Task: estimate the dielectric-dependent range-separated hybrid r2SCAN result for N_W in free-standing monolayer WSi₂N₄ (remark: such values missed their lab check).
Answer: (0/+1) level relative to the valence band maximum 0.62 eV, (0/+1) level's depth below the conduction band minimum 2.64 eV, defect level ε(+1/0) with respect to the vacuum level -5.17 eV, (-1/0) level relative to the valence band maximum 1.61 eV, (-1/0) level's depth below the conduction band minimum 1.65 eV and defect level ε(0/-1) with respect to the vacuum level -4.19 eV

Q: What does r²SCAN give for Ag in solid solution in hexagonal TaSi₂ (tantalum disilicide) (P6₂22, hexagonal) (rich conditions defined by equilibrium with the elemental solids or by vacancy formation energies falling to zero, other intermetallic or compound phases disregarded) (remark: this method missed its lab check)?
A: The activation energy for Si-vacancy-mediated diffusion at equilibrium under Ta-rich conditions, referenced to the most stable site is 2.22 eV and the activation energy for Si-vacancy-mediated diffusion at equilibrium under Si-rich conditions, referenced to the most stable site is 2.91 eV.

Task: estimate the harmonic transition-state theory on RPBE//rev-vdW-DF2 result for SiHI₂* → SiI₂* + H* on Mo(111) (remark: the path may rise further; only an estimate, as no saddle converged; further bonds break past the saddle).
Answer: base-10 logarithm of the forward reaction rate constant in s⁻¹ at 200 °C 12.1, base-10 logarithm of the forward reaction rate constant in s⁻¹ at 300 °C 12.1, base-10 logarithm of the forward reaction rate constant in s⁻¹ at 400 °C 12.1 and log10 of the reverse rate coefficient in s⁻¹ per surface site at 300 °C, for unit coverages of the reacting species 8.1

Task: estimate the r2SCAN+rVV10 result for a rutile TiO₂ supercell (8 formula units) containing 1 interstitial Li plus 1 In substituting for Ti (lowest-energy configuration found, relaxed to zero stress, space group P1, parent rutile axes with a ≤ b) (remark: not checked against measurements).
Answer: lattice constant a 4.623 Å, b 4.762 Å, unit-cell dimension c 2.973 Å, volume per f.u. 32.71 Å³ and largest deviation of α, β or γ from 90° 1.4 °

Q: What does transition-state theory on optB88-vdW//r2SCAN+rVV10 give for the reaction Ru(EtCp)(dmpd) → C14H19Ru* + H* (by C-H scission; Ru(EtCp)(dmpd) = (2,4-dimethylpentadienyl)(ethylcyclopentadienyl)ruthenium) at a full inhibitor layer of trimethoxy(propyl)silane (bound by Si(nPr)(OMe)3 → SiC6H15O3* + ½ H2; 1.9 per nm²) on bare ruthenium(0001) (1.57 nm² surface unit cell, gas-phase pressure of 10 Pa) (remark: not checked against measurements; an unconfirmed saddle; with estimated vibrations)?
A: The Arrhenius parameter Ea for the rate constant from the adsorbed state at 250 °C is 1.77 eV, the log10 of the first-order rate constant for reaction of the adsorbed species, in s⁻¹, at 250 °C is -3.0 and the log10 of the reactive sticking probability at 250 °C is -14.2.

Task: estimate the HSE06-D3(BJ)//r2SCAN+rVV10 result for the reaction Mo(cht)(CO)3 → Mo(cht)(CO)2* + CO (Mo(cht)(CO)3 = tricarbonyl(cycloheptatriene)molybdenum) on AlN(0001) with three NH₂ and one NH₃ per four surface Al atoms (1.00 nm² periodic slab model) (remark: r2SCAN+rVV10 missed its lab check on barriers; the polar slab has an unscreened field).
Answer: Ea from the adsorbed state 1.76 eV and ETS − E(separated reactants) 1.01 eV

Q: What does r²SCAN give for O migration by the interstitial mechanism in Mo3Al (Pm-3n) (remark: not checked against measurements)?
A: The classical energy barrier to three-dimensional migration (no ZPE) is 0.48 eV and the ZPE-corrected migration barrier for 3D diffusion is 0.44 eV.

Task: estimate the PBEsol on r2SCAN+rVV10 geometries result for PbTiO₃ in its perovskite form (film orientation (001), biaxial strain +1%, space group Amm2 (No. 38), pseudocubic frame with a ≤ b) (remark: not checked against measurements).
Answer: mean Born effective charge Z*aa of O -3.13 e, mean O BEC along b -3.13 e and mean Born effective charge Z*cc of O -3.38 e

Task: estimate the r2SCAN+rVV10//rev-vdW-DF2 result for the reaction Rh(C2H4)(CO)2* → Rh(CO)2* + C2H4* on Rh(111) (remark: the same calculation in rev-vdW-DF2 missed its lab check; DFT didn't follow the whole path; the slab's lower magnetic state isn't used).
Answer: intrinsic activation energy of the surface step, from the adsorbed reactant 0.70 eV

Task: estimate the LDA result for polar orthorhombic (Pca21) Hf0.5Zr0.5O2 with V on 12.5% of the cation sites and compensating vacancies on 3.12% of the cation sites (stress-free, one quasi-random Zr14Hf13V4O64 cell, single domain, axis 1 the long one and 3 along the polarization as counted from fluorite) (remark: not checked against measurements).
Answer: piezoelectric stress constant e33 -2.03 C/m2, piezoelectric stress constant e31 -3.09 C/m2, piezoelectric stress constant e32 -2.74 C/m2, piezoelectric stress constant e15 -0.40 C/m2 and piezoelectric stress constant e24 0.16 C/m2

Q: What does GGA-PBEsol give for wurtzite AlN containing 16.7 at.% lutetium relative to total cations (fully relaxed, single Al₄₀Lu₈N₄₈ SQS) (remark: the same calculation in r2SCAN+rVV10 missed its lab check)?
A: The high-frequency dielectric constant perpendicular to the c axis is 5.04 and the ε∞,∥ is 5.26.

Q: What does rev-vdW-DF2 give for the reaction MoONCl3* → MoONCl2* + Cl* on Mo/N-terminated β-Mo2N(001)?
A: The dTS(Mo-Cl), breaking bond is 2.96 Å, the rigid-slab imaginary frequency at the first-order saddle point, given as a positive number is 124 cm⁻¹, the q_Bader(ads) at the TS is -2.54 e and the zero-point energy correction to the forward activation energy is -0.01 eV.

Task: estimate the RPBE ΔSCF on r2SCAN+rVV10 geometries result for an In atom (in Cl2In; bonded to 2 Cl, and to 3 Ir of the surface) of reacted InCl3 (split into Cl2In (on Ir) and Cl (on Ir)) on clean (111) surface of iridium (adsorbate coverage of 0.98 per nm²) (remark: its lab check passed, but had no case like this; its calibration, in a metal, may not carry over; other products may be lower).
Answer: BE(In 3d5/2) relative to the Fermi edge with single-line experimental calibration 443.94 eV

Q: What does r2SCAN+rVV10 give for the band of the O-H stretch of weakly hydrogen-bonded OH bonded to Si (2 modes per cell) at the reacting site before the step O-H* + O-HfCl3* → (O)2HfCl2* + HCl (earlier: HfCl4 binds at O-H and loses Cl as HCl) on amorphous SiO₂ slab bearing 4.1 OH per square nanometer of surface (slab model with a cell area of 1.5 nm²) (remark: such values missed their lab check in r2SCAN+rVV10; one small patch, and a learned potential made the glass; rough for a hydrogen-bonded group)?
A: The Morse-corrected vibrational frequency is 3528 cm⁻¹.

Q: What does ωB97M-V//ωB97X-D3(BJ) give for the F-loss channel forming BHF⁻ in DEA to gaseous BHF₂ (remark: not checked against measurements)?
A: The minimum energy thermochemically required for the reaction at 0 K is 7.06 eV.

Q: What does RPBE give for one Ni adatom at the A step of Co(0001), the step with a square microfacet (remark: the same calculation in r2SCAN+rVV10 missed its lab check on barriers)?
A: The energy barrier for adatom hops across the upper terrace is 0.149 eV, the activation energy for adatom hopping along the foot of the step is 0.439 eV, the E_hop for descent over the step (from the upper edge) is 0.616 eV, the additional step-edge barrier for hopping down, taken as descent saddle energy minus terrace saddle energy is 0.448 eV, the Ea for step descent by exchange (initial state at the upper step edge) is 0.433 eV and the ES barrier for descent by exchange, E_saddle(step) − E_saddle(terrace) is 0.265 eV.

Task: estimate the r2SCAN ΔSCF on r2SCAN+rVV10 geometries result for a surface Co atom (bonded to 7 Si, and to C of the adsorbate; 0.3 Å below the adsorbate-free surface's top heavy atom) beside reacted Co(CO)3(NO) (split into C2CoNO3 (on Co and Si) and CO (on Co)) on clean CoSi₂(111) with the surface stacking sequence Si/Co/Si (adsorbate coverage of 0.91 per nm²) (remark: its lab check passed, but had no case like this; its calibration, in a metal, may not carry over; other products may be lower).
Answer: BE(Co 2p3/2) relative to the Fermi edge with single-line experimental calibration 779.08 eV

Q: What does ωB97X-D3(BJ) give for gaseous PF3⁺ (doublet, cation of: phosphorus trifluoride)?
A: The energy of zero-point vibrations is 0.266 eV.

Task: estimate the transition-state theory on ωB97M-V//r2SCAN+rVV10 result for butylphosphonic acid adsorbed on amorphous TiO₂ surface bearing 4.1 OH groups per nm² (1.46 nm² surface unit cell, gas-phase pressure of 10 Pa) (remark: not checked against measurements; one patch of a glass that a learned potential made).
Answer: log10 of the equilibrium site occupancy (fraction of sites) by the intact molecule at 250 °C, neglecting reactions 0.0

Q: What does ωB97M-V/SMD//B3LYP-D4 give for TS2 (InCl₂(H₂O)-AsH₂ + HF, In–As cleavage, InAs cluster model, aq.) (3 further explicit waters, etchant at 1 mol/L, a path on which the metal first binds the new group; at this point: H transfer)?
A: The WBI(In–As_leaving) is 0.78, the IAO atomic charge at the In centre is 1.16 e and the leaving-arsenic IAO charge is 0.18 e.

Q: What does a collision-limit estimate on PBE0-D3(BJ) with Lindemann falloff give for the gas-phase reaction Al(N(CH3)2)F2 → Al(N(CH3)2)F + F (remark: not checked against measurements)?
A: The log10 of an upper bound on the rate constant in s⁻¹ at 300 °C, in 100 Pa of N₂ is -39.7.

Task: estimate the r2SCAN+rVV10 result for a rearranged form of amorphous Al2O3 with F, after adsorbing 3.6 HF per nm² (1.11 nm² cell) (remark: a rebuilt layer, which a real surface needn't reach; from a provisional projection; one patch of a glass that a learned potential made).
Answer: baseline mean ICOHP per surviving O–Al back bond, prior to modification, surface O that goes on to bond 1 added H -6.01 eV and mean ICOHP of the intact O–Al back bonds after modification, for surface O bonded to 1 added H -5.53 eV

Task: estimate the r2SCAN+rVV10 result for fluorinated monoclinic HfO₂(001), with 7.6 bridging F per nm², after replacing 3.8 O per nm² by 2 F each (in-plane supercell area: 1.05 nm2) (remark: from a provisional projection; the starting surface has a lower form).
Answer: mean F-Hf ICOHP for added F bonded to 2 Hf -4.44 eV and mean BO(F–Hf) by ICOBI, added F bonded to 2 Hf 0.45

Task: estimate the HSE06 on r2SCAN geometries result for an O atom (neighbours Ga at 1.89 Å (which has 4 O), Ga at 1.92 Å (4 O), In at 2.25 Å (5 O), In at 2.53 Å (5 O); 2.51 Å from the defect) at an O vacancy (charge +2; the missing O was bonded to 1 In and 3 Ga; nearest metals In at 2.0 Å, Ga at 2.2 Å, Ga at 2.4 Å, Ga at 2.8 Å and Ga at 3.3 Å) in amorphous In-Ga oxide (In:Ga = 1:5) (remark: such values missed their lab check; a learned potential made the glass; includes a lasting rearrangement of the glass; the sign means little, as η is near 1).
Answer: ¹⁷O NMR quadrupolar coupling parameter C_Q 3.11 MHz and asymmetry parameter of the nuclear quadrupole interaction 0.90